HSE06 on r2SCAN geometries gives an O atom (bonded to 2 In and 1 Ga; 3.88 Å from the defect) at interstitial H (charge +1; as a hydroxyl; nearest metals Zn at 2.4 Å, In at 2.6 Å, Zn at 2.6 Å, Zn at 2.8 Å and In at 2.9 Å) in low-density amorphous InGaZnO4 (5.24 g/cm³) (remark: such values missed their lab check; a learned potential made the glass) a C_Q(¹⁷O) of 5.91 MHz.